Simulation summary

LiTaOsSi [F-43m] by r2SCAN meta-GGA → V/N 14 Å³ per atom
Li2SrCaI6 [#146] by r2SCAN+rVV10 → per-atom electron population of the occupied I(5p) states 5.7, occupied I 5p band centre relative to the VBM -1.21 eV
La5InSn3 [#193] by r2SCAN meta-GGA → DOS at E_F 0.79 per eV per atom
ZnNiCr4O8 [#8] by r2SCAN+U → average atomic basin volume of zinc from Bader analysis 10.6 Å^3, average atomic basin volume of nickel from Bader analysis 11.0 Å^3, average atomic basin volume of chromium from Bader analysis 7.6 Å^3, average atomic basin volume of oxygen from Bader analysis 11.6 Å^3
ZrTi2Ni2Pd2As4 [#6] by r2SCAN meta-GGA → V/N 16 Å³ per atom
PdSnBi [#216] by r2SCAN+rVV10 → V/N 24 Å³ per atom
SrMgGa2 [#62] by r2SCAN meta-GGA → colour parameter L* 75, a* (CIELAB colour) 2, CIELAB yellow-blue coordinate b* -4, chroma in the CIE L*a*b* colour space 4
Mo2OF8 [#12] by HSE06 hybrid DFT → calculated electronic band gap 1.6 eV